a-InGaZnO (In:Ga:Zn = 1:2:1), O atom (bonded to 1 In, 1 Ga and 1 Zn; 3.22 Å from the defect) at interstitial H (charge -1; as H on metal; nearest metals Ga at 1.6 Å, Ga at 2.7 Å, Zn at 2.7 Å, Zn at 3.0 Å and Zn at 3.3 Å)
functional: LAK on r2SCAN geometries
remark: such values missed their lab check; a learned potential made the glass; usually not the lowest form at this charge; the sign means little, as η is near 1
oxygen-17 quadrupolar coupling C_Q: 4.85 MHz

third transition state in the aqueous cleavage of the Si-O bond of Si(OH)F2-OH by HF with H3PO4, 3 further explicit waters, etchant at 1 mol/L, its parts already together, associative path; at this point: Si-O breaks
functional: B3LYP-D4/C-PCM
remark: a structure keeps a stray imaginary mode
Si–O_LG distance (LG: leaving group): 2.196 angstrom
magnitude of the imaginary wavenumber: 140 cm⁻¹

monoclinic HfO2 (P21/c), N on O's site next to Ta on Hf's site, charge +1, spin 1/2, on the O site with 3 Hf at a mean 2.08 Å, about C1 symmetry, nucleus: Ta with 6 O at 1.94 to 2.17 Å and 1 N at 2.02 Å, part of the defect, 2.02 Å from the atom with the most spin
functional: r2SCAN on HSE06 geometries
remark: this charge is never the stable one
atomic spin population (Voronoi partitioning): -0.016 electrons

polar o-ZrO2 with 12.5% of the cations replaced by Ce, in-plane cell vectors of the polar phase's (111) plane scaled by 0% biaxial strain, own orientation of lowest energy, one special quasi-random Zr28Ce4O64 cell
functional: r2SCAN+rVV10
effective coordination number of cerium: 6.8
mean bond length around Ce: 2.273 angstrom
effective coordination number of zirconium: 6.7
mean bond length around Zr: 2.151 angstrom
effective coordination number of oxygen: 3.4
mean bond length around O: 2.161 angstrom

amorphous In-Ga-Zn oxide (In:Ga:Zn = 1:1:2), O atom (bonded to 1 Ga and 2 Zn at 1.82 to 1.93 Å), defect-free, quenched sample 7
functional: DFT (r2SCAN)
remark: such values missed their lab check; a learned potential made the glass
oxygen-17 quadrupolar coupling C_Q: 5.19 MHz
electric-field-gradient (EFG) asymmetry η: 0.28

short-circuited TiN(111)/Al0.67Sc0.33N(0001)/TiN(111) capacitor with a wurtzite film and Ti-terminated electrodes, 8 cation planes thick, ordered alloy with zigzag chains of the rarer cation, rock-salt TiN strained to fit the film, single domain, with Al in place of the metal of the electrode's first plane at its top interface, polarized away from the top interface
functional: PBEsol on r2SCAN+rVV10 geometries
remark: not checked against measurements; the electrode is strained by up to 5.6%; an interface reacted
through-thickness electric field in the film (positive along P, negative against it): 6.2 MV/cm

Si(110) with an on-top H monolayer (one per top Si) plus an additional 4.8 HCl per nm², recoil ejection of Cl from the surface, outward normal impulse on an outermost chlorine atom bound to 1 surface silicon atom, 1.25 nm² simulation cell at 0 K
functional: r2SCAN molecular dynamics
remark: this method missed its lab check on differences between elements' cohesive energies
threshold recoil energy at which the Cl leaves as Cl(SiH2): 4.64 eV

wurtzite AlN (P6_3mc, hexagonal), substitutional calcium on the aluminum site neighboring substitutional zinc on the aluminum site (Ca_Al–Zn_Al), charge +1, spin 3/2, about Cs symmetry, nucleus: Zn with 4 N at 1.97 to 2.07 Å, part of the defect, 3.96 Å from the atom with the most spin
functional: DD-PBE0 on HSE06 geometries
remark: a state with opposed spins is lower; the ground state is unsure; the isotropic part lacks core polarization
isotropic part of the zinc-67 hyperfine coupling: -13.1 MHz
b(⁶⁷Zn) (hyperfine convention A∥ = a + 2b): 2.13 MHz

single Cr adatom at a triangular-microfacet step edge (B step) on the (111) face of Pt
functional: r2SCAN+rVV10
remark: this method missed its lab check on barriers; the slab's magnetism may be an artefact
terrace migration energy for hopping, upper terrace: 0.162 eV
diffusion barrier for hopping along the lower step edge: 0.428 eV
step-down diffusion barrier via the hopping mechanism, relative to the upper-edge site: 0.550 eV
step-edge (Ehrlich–Schwoebel) barrier for interlayer hopping, descent saddle minus terrace saddle: 0.452 eV
step-descent barrier by exchange, from the upper step edge: 0.498 eV
EES (exchange), descent saddle relative to terrace saddle: 0.399 eV

non-crystalline In-Zn oxide of metal composition In:Zn = 1:3, O atom (bonded to 1 In and 3 Zn; 3.57 Å from the defect) at interstitial H (charge +1; as a hydroxyl; nearest metals Zn at 2.2 Å, Zn at 2.3 Å, Zn at 2.5 Å, Zn at 2.7 Å and Zn at 2.7 Å)
functional: DFT (r2SCAN)
remark: such values missed their lab check; a learned potential made the glass
oxygen-17 quadrupolar coupling C_Q: 0.79 MHz
electric-field-gradient (EFG) asymmetry η: 0.24

reaction Rh(CH2CHCH2)(CO)2* → Rh(CH2CHCH2)(CO)* + CO* on Si-terminated MnP-type RhSi(011) (axes b < a < c) precovered with 20.2 Rh per nm², periodic surface cell of 1.58 square nanometres
functional: harmonic transition-state theory on RPBE//rev-vdW-DF2
remark: the surface itself rearranges; may be too fast, as any rise to the separated fragments isn't counted
log10 of the reactive sticking coefficient at 300 °C: 0.0

Ge(001)-(2×1):H, reaction H* + H* → H2(g) (recombinative desorption) at facing atoms of two dimer rows (Ge-H and Ge-H), 2.56 nm² simulation cell
functional: rev-vdW-DF2//r2SCAN+rVV10
remark: r2SCAN+rVV10 missed its lab check on barriers
energy barrier: 1.70 eV
reverse barrier from the adsorbed products: 0.32 eV

amorphous In-Ga-Zn oxide (In:Ga:Zn = 3:1:1), O atom (bonded to 3 In and 1 Ga; 3.99 Å from the defect) at an O vacancy (charge +2; the missing O was bonded to 2 In and 1 Ga; nearest metals Ga at 1.8 Å, In at 2.0 Å, In at 2.5 Å, In at 3.4 Å and Zn at 3.5 Å)
functional: DFT (r2SCAN)
remark: not checked against measurements; a learned potential made the glass; includes a lasting rearrangement of the glass; without the cell's charged background, about 0.2 eV higher per unit of positive charge; with the core hole its sign may differ
initial-state contribution to the O 1s binding energy shift from the average over O atoms in the defect-free film: 0.57 eV
defect-induced initial-state shift in the O 1s binding energy of the same atom: 0.06 eV

amorphous In-Ga oxide (In:Ga = 2:1), O atom (neighbours Ga at 1.91 Å (which has 5 O), In at 2.00 Å (5 O), In at 2.11 Å (6 O); 2.51 Å from the defect) at interstitial H (charge -1; as H on metal; nearest metals In at 1.8 Å, In at 1.9 Å, In at 2.9 Å, In at 3.0 Å and Ga at 3.7 Å)
functional: HSE06 on r2SCAN geometries
remark: such values missed their lab check; a learned potential made the glass; usually not the lowest form at this charge; the sign means little, as η is near 1
oxygen-17 quadrupolar coupling C_Q: 4.80 MHz
electric-field-gradient (EFG) asymmetry η: 0.99

ordered AlSb0.5As0.5 (P-4m2, tetragonal), substitutional oxygen on the arsenic site (O_As), ordered alloy, chemical potentials referenced to the elemental phases
functional: rev-vdW-DF2 with HSE06 band edges
remark: not checked against measurements
defect formation energy at mid-gap: -1.65 eV
most stable charge state with the Fermi level at midgap: -1 e

bare Mo(110) surface, band of the antisymmetric C-H stretch of CH3 bonded to Al (2 modes per cell) at the reacting site after the step AlHMe2 → AlMe2* + H*, slab model with a cell area of 1.1 nm²
functional: r2SCAN+rVV10
remark: not checked against measurements; the product may have lower forms
surface-normal component of the infrared intensity per cell: 1.1 km/mol